DFT results

## amorphous SiO2 film surface with an areal OH density of 4.1/nm², reaction C8H11O2Si* + H2O → C8H12O3Si + H* at a full inhibitor layer of trimethoxy(phenyl)silane (bound by SiPh(OMe)3 + H* → SiC8H11O2* + CH4O; 2.1 per nm²), surface cell area 1.45 nm², p = 10 Pa
transition-state theory on HSE06-D3(BJ)//r2SCAN+rVV10 results
remark: r2SCAN+rVV10 missed its lab check on layers' densities and losses; one patch of a glass that a learned potential made; the slab has a lower form
Ea for desorption of the gaseous product (Arrhenius, 250 °C): 0.89 eV
log10 of the first-order rate constant for desorption of the gaseous product in s⁻¹ at 250 °C: 10.4